formula	space group	case	functional	remark	result	measured
K2BaOTe	Imma	F on O's site	a hydrogen-like model (on r²SCAN's band mass)	a hydrogen-like estimate	dopant donor ionization energy EC − ED 0.02 eV; deepest defect energy level (above the VBM or below the CBM, whichever is closer) 0.02 eV	-
KBa₃GeSe₃	I4̄3m, cubic	-	r2SCAN meta-GGA	-	density 4.35 g/cm^3; decomposition energy (negative if stable) 84 meV/atom; crystal binding energy relative to isolated atoms 4.08 eV/atom	-
La(CO3)F	P-62c	-	r2SCAN meta-GGA	-	net magnetization 0.00 Bohr magnetons per atom	-
Rb₂KBiO₃	P2₁3, cubic	(110) slab	r2SCAN meta-GGA	-	ionisation energy 3.88 eV	-
KAg₂₃Ni₇AuF₄₈	P1̄, triclinic	-	r²SCAN+U	-	volume per atom 13.7 Å3/atom	-
NaNi6In13	I-4m2	-	r2SCAN meta-GGA	-	bulk modulus B 81 GPa	-
Mg₇Zn₄RuF₂₄	Pmmm, orthorhombic	-	r2SCAN meta-GGA	-	density 4.05 g/cm^3; decomposition energy (negative if stable) 37 meV/atom; crystal binding energy relative to isolated atoms 4.46 eV/atom	-
sodium metaborate	R3̄c, rhombohedral	-	r2SCAN meta-GGA	-	ΔHf -2.44 eV/atom	formation enthalpy = -977 kJ/mol, or -2.531 eV/atom (298 K)